Experimentally, LiAlSi2O6 (C2/c) has a bulk modulus of 144 GPa (spodumene HT-C2/c). Within RPBE, alpha-spodumene (LiAlSi2O6) is found to have a bulk modulus of 117 GPa.
Heusler Mn2VAl (space group Fm-3m, No. 225) was studied in r2SCAN0, where its volume equals 15.4 Å³ per atom.